Calculated properties

Formula; Space group; System; Functional; Remark; Result
CaO2; C2/c; -3% biaxial strain in the (001) plane; PET-OMat-S (machine-learned potential); -; "E_strain 14.17 meV per atom; average in-plane stress (tensile positive) -6.137 GPa"
Hf5ZrO6; P-6, hexagonal; shear strain of +4.5% between the [1-100] and [0001] directions; HISS; doubtful; computed Eg 0.29 eV
KLiO; Cmce, orthorhombic; -; Hartree-Fock; -; lowest zone-center optical phonon frequency (negative if imaginary) 30.92 cm^-1
Sr2P2O7; C2/m; -; optB88-vdW; -; computed Eg 4.79 eV
Ca2SrZr2O7; I4/mmm, tetragonal; -; r2SCAN+D3(BJ); -; directional harmonic mean hole mass ⟨1/mh*⟩⁻¹ 1.383 m₀
BaLaAuGa; F-43m, cubic; -; SCAN; -; formation energy from the elements -0.62 eV per atom
ordered GeSe0.25Te0.75; Cmmm, orthorhombic; -; PET-MAD-S 1.6 (machine-learned potential); -; atomic volume 25.6 Å³/atom
TaWGeSi3; P4mm, tetragonal; -; r2SCAN-L; -; mean density of states in a window of roughly ±0.2 eV centred on EF 0.225 states/eV per atom
TlMgAlI2Br4; C2, monoclinic; -; DFT-r2SCAN; -; average distance from the Al site to its 6 nearest neighbors 2.606 angstrom
ScInO; R-3m, rhombohedral; -; rMS-RPBEl; -; computed Eg 0.00 eV
K2PdH2; I4/mmm; -; DFT-PBEsol; -; maximum zone-centre vibrational frequency of the computational cell 1697 cm^-1
ordered Cd0.5Hg0.5S0.5Te0.5; Cm, monoclinic; shear strain of +1.2% between the [010] and [001] directions; Stillinger-Weber (force field); -; "E_strain 0.310 meV per atom; τ_shear 0.272 GPa"
Ga2SeTe2; Cc, monoclinic; biaxially strained by -1.5% in the (010) plane; MACE-MPA-0 (machine-learned potential); -; atomic volume 30.4 Å³/atom
BaSr2Pb3S6; C2/m, monoclinic; -; MACE-MPA-0+D3(BJ) (machine-learned potential); -; bulk elastic modulus 50 GPa
BeCd2O3; Imm2, orthorhombic; -; PBEsol+D3(BJ); -; atomic volume 12.1 Å³/atom
AlZrZnSn; Pmmm, orthorhombic; -; PET-MAD-S 1.6 (machine-learned potential); without LO-TO splitting; highest Γ-point phonon frequency 302 cm^-1
Al5P2AsBi2; C2, monoclinic; -; DFT-PBEsol; doubtful; "average high-frequency dielectric constant 12.09; mean long-wavelength refractive index 3.477"
ordered Cd0.75Zn0.25Se; P-43m, cubic; -; Stillinger-Weber (force field); -; atomic volume 26.4 Å³/atom
BaGe2Te3; P-3m1, trigonal; -; rVV10+SOC; -; computed min. direct gap 1.041 eV
Ba2BiSbO2Te3; Cm, monoclinic; -; DFT-PBEsol; -; "vt (polycrystal) 1.773 km s⁻¹; Debye characteristic temperature from elastic data 191.2 K"
HfH2SeS; C2/m, monoclinic; -; HSE06+D3(BJ); -; "GH 15.61 GPa; Young's modulus (Voigt–Reuss–Hill average) 37.39 GPa; mixing energy relative to HfH2Se2 and HfH2S2 in the C2/m structure 0.300 meV per atom; Hill-averaged Poisson ratio 0.198; longitudinal sound speed in the polycrystalline material 2.842 km s⁻¹; vt (polycrystal) 1.744 km s⁻¹"
Zr2WIn; P4/mmm, tetragonal; -; DFT-PBEsol; -; "mean density of states in a window of roughly ±0.2 eV centred on EF 0.588 states/eV per atom; average Fermi velocity 4.132 10⁵ m/s; GH 53.28 GPa; Young's modulus (Voigt–Reuss–Hill average) 140.9 GPa; elastic stiffness c11 214.0 GPa; elastic stiffness c12 106.4 GPa"
Mg4RhCd; P4/mmm, tetragonal; -; AM05; doubtful: it includes the strain energy of another functional's geometry; formation energy from the elements -0.20 eV per atom
Ag2TlPO4; I-42m, tetragonal; -; SevenNet-l3i5+D3(BJ) (machine-learned potential); -; formation energy from the elements -1.24 eV per atom